Simulation summary

| Formula | Case | Functional | Remark | Result |
|---|---|---|---|---|
| bimolecular gas-phase insertion step SiH2 + SnCl4 → Sn(SiH2Cl)Cl3 | - | r²SCAN-D4//ωB97X-D3(BJ) | - | enthalpy of reaction at 298 K -296.4 kJ/mol |
| the gas-phase reaction Al(CH3CH(CH2)CH3)2(hfac) → Al(CF2C(O)CHC(CF3)O)(CH3CH(CH2)CH3) + CH3CH(CH2F)CH3 | hfac: hexafluoroacetylacetonate | r²SCAN-D4//PBE0-D3(BJ) | not checked against measurements | reaction enthalpy at 298 K 117.7 kJ/mol |
| gas-phase addition pathway from MoO2F2 + SiH4 to MoH(O)(SiH3O)F2 | - | PBE0-D3(BJ)//ωB97X-D3(BJ) | not checked against measurements | enthalpy of reaction at 298 K -39.0 kJ/mol |
| gas-phase reaction Ru(EtCp)2 → Ru(EtCp) + EtCp | - | ωB97M-V//PBE0-D3(BJ) | not checked against measurements; unsure, as CCSD(T) disagrees | reaction enthalpy at 298 K 577.3 kJ/mol |
| gas-phase reaction Sr(OiPr)2 → Sr(OH)(OiPr) + propene | - | PBE0-D3(BJ) | not checked against measurements | reaction enthalpy at 298 K 71.6 kJ/mol; ΔrS(298 K, 1 bar) 176 J/(mol K) |
| gas-phase reaction NbHF4 → NbF3 + HF | - | PBE0-D3(BJ) | not checked against measurements; a ground state's spin is unsure | reaction enthalpy at 298 K 216.1 kJ/mol; ΔrS(298 K, 1 bar) 165 J/(mol K) |
| gas-phase reaction Ir(hfac)(C2H4)2 + H2 → IrH(C2H4)2 + Hhfac | hfac: hexafluoroacetylacetonato | ωB97M(2)//PBE0-D3(BJ) | not checked against measurements | reaction enthalpy at 298 K 168.9 kJ/mol |
| the gas-phase reaction Si(OEt)4 + H2S → Si(OEt)3(SH) + EtOH | - | r²SCAN-D4//PBE0-D3(BJ) | not checked against measurements | reaction enthalpy at 298 K 56.6 kJ/mol |
| gas-phase reaction SiH2(NEt2)2 → Si(NEt2)2 + H2 | - | PBE0-D3(BJ) | - | reaction enthalpy at 298 K 146.6 kJ/mol; ΔrS(298 K, 1 bar) 109 J/(mol K) |
| gas-phase reaction PtCl2 → PtCl + Cl | - | RPBE//PBE0-D3(BJ) | not checked against measurements; spin-orbit coupling is treated only roughly | reaction enthalpy at 298 K 340.9 kJ/mol |
| gas-phase reaction Pt(CH3)2(cod) → Pt(cyclo[CH2CH2CHCHCH2CHCHCH])(CH3) + CH4 | cod: 1,5-cyclooctadiene | CCSD(T)//PBE0-D3(BJ) | not checked against measurements | reaction enthalpy at 298 K 99.9 kJ/mol |
| gas-phase reaction BiMe3 + NH3 → BiMe2(NH2) + CH4 | - | PBE0-D3(BJ) | not checked against measurements | reaction enthalpy at 298 K -7.7 kJ/mol; ΔrS(298 K, 1 bar) 6 J/(mol K) |
| the gas-phase reaction Al(CH3)2Br → Al(CH3)2 + Br | - | ωB97M-V//PBE0-D3(BJ) | not checked against measurements | reaction enthalpy at 298 K 444.1 kJ/mol |
| gas-phase reaction CH3C(CH2)NCH2 → CH3CCH + CH2NH | - | r²SCAN-D4//PBE0-D3(BJ) | not checked against measurements | reaction enthalpy at 298 K 160.5 kJ/mol |
| gas-phase reaction As(NEt2)3 → As(NHEt)(NEt2)2 + C2H4 | - | ωB97M-V//PBE0-D3(BJ) | not checked against measurements | reaction enthalpy at 298 K 74.2 kJ/mol; ΔG (298 K, 1 bar) 22 kJ/mol; ΔG (500 K, 1 bar) -13 kJ/mol; ΔG (700 K, 1 bar) -48 kJ/mol |
| gas-phase reaction AlH2(N(CH3)2) → AlH(N(CH3)2) + H | - | r²SCAN-D4//PBE0-D3(BJ) | not checked against measurements | reaction enthalpy at 298 K 341.4 kJ/mol |
| the gas-phase reaction SiHBr3 → SiHBr2 + Br | - | ωB97M-V//PBE0-D3(BJ) | not checked against measurements | reaction enthalpy at 298 K 373.8 kJ/mol |
| gas-phase reaction Al(CH3)BrCl → Al(CH3)Br + Cl | - | r²SCAN+rVV10//PBE0-D3(BJ) | not checked against measurements | reaction enthalpy at 298 K 486.1 kJ/mol |
| the gas-phase oxidative addition Ir(acac)(cod) + Si2H6 → Ir(SiH3)2(acac)(cod) | acac: acetylacetonate, cod: 1,5-cyclooctadiene | ωB97M-V//ωB97X-D3(BJ) | this method missed its lab check on transition metals' reaction enthalpies | enthalpy of reaction at 298 K -89.2 kJ/mol; Gibbs free energy of reaction at 100 °C and 1 bar -23.2 kJ/mol; Gibbs free energy of reaction at 200 °C and 1 bar -5.3 kJ/mol; Gibbs free energy of reaction at 300 °C and 1 bar 12.4 kJ/mol; Gibbs free energy of reaction at 400 °C and 1 bar 29.9 kJ/mol |
| the gas-phase protolysis Nb(CH3)3Cl2 + HCl → Nb(CH3)2Cl3 + CH4 | - | CCSD(T)//ωB97X-D3(BJ) | the same calculation in ωB97M-V missed its lab check on transition metals' reaction enthalpies | enthalpy of reaction at 298 K -151.3 kJ/mol |
| gas-phase reaction SiH3(SiCl3) → SiH2 + SiHCl3 | - | r²SCAN-D4//PBE0-D3(BJ) | - | reaction enthalpy at 298 K 250.6 kJ/mol |
| the gas-phase reaction InH3 → InH + H2 | - | CCSD(T)//PBE0-D3(BJ) | not checked against measurements | reaction enthalpy at 298 K -0.3 kJ/mol |
| gas-phase reaction WF5 + NH3 → WF4(NH2) + HF | - | ωB97M(2)//PBE0-D3(BJ) | not checked against measurements | reaction enthalpy at 298 K -23.5 kJ/mol |
| gas-phase protolysis MoCp(CO)2(NO) + HCOOH → Mo(HCOO)(CO)2(NO) + CpH | - | PBE0-D3(BJ)//ωB97X-D3(BJ) | the same calculation in ωB97M-V missed its lab check on transition metals' reaction enthalpies | enthalpy of reaction at 298 K 97.8 kJ/mol |
| gas-phase reaction Al(CH3)2Cp → Al(CH3)2 + Cp | - | ωB97M-V//PBE0-D3(BJ) | not checked against measurements | reaction enthalpy at 298 K 347.2 kJ/mol |
| the gas-phase reaction SiCl(CH3)3 + SiH(OSiH3)3 → SiH(CH3)3 + SiCl(OSiH3)3 | second reactant: a molecular model of a hydride; surface modeled: silica | r²SCAN-D4//ωB97X-D3(BJ) | not checked against measurements | enthalpy of reaction at 298 K 7.9 kJ/mol |
| the gas-phase reaction Ru(tmm)(CO)3 → Ru(CO)3 + tmm | tmm: trimethylenemethane | ωB97M-V//PBE0-D3(BJ) | not checked against measurements; a species has a lower, rearranged form | reaction enthalpy at 298 K 442.4 kJ/mol |
| gas-phase reaction MoO2Cl2 + H2O → MoO2Cl(OH) + HCl | - | ωB97M(2)//PBE0-D3(BJ) | not checked against measurements | reaction enthalpy at 298 K 27.6 kJ/mol |
| gas-phase reaction TiCp2Me2 + HF → TiCp2MeF + CH4 | - | PBE0-D3(BJ) | not checked against measurements | reaction enthalpy at 298 K -190.7 kJ/mol; ΔrS(298 K, 1 bar) 4 J/(mol K) |
| gas-phase reaction WF6 + NH3 → WF5(NH2) + HF | - | ωB97M-V//PBE0-D3(BJ) | not checked against measurements | reaction enthalpy at 298 K 45.4 kJ/mol; ΔG (298 K, 1 bar) 41 kJ/mol; ΔG (500 K, 1 bar) 38 kJ/mol; ΔG (700 K, 1 bar) 35 kJ/mol |
| gas-phase reaction SiHCl3 + (CH3)3CNH2 → SiCl3NHC(CH3)3 + H2 | - | PBE0-D3(BJ)//ωB97X-D3(BJ) | - | enthalpy of reaction at 298 K -63.8 kJ/mol |
| gas-phase reaction In(NEt2)3 + HF → InF(NEt2)2 + HNEt2 | - | CCSD(T)//PBE0-D3(BJ) | not checked against measurements | reaction enthalpy at 298 K -57.9 kJ/mol |